DFT results

Ba2Au4Zn3Ga in P-4m2, neutral Au vacancy (site 1 of 3), 30-atom cell | hybrid DFT (HSE06) | density of electronic states g(E) within roughly 0.4 eV on either side of the Fermi level 0.418 states/eV per atom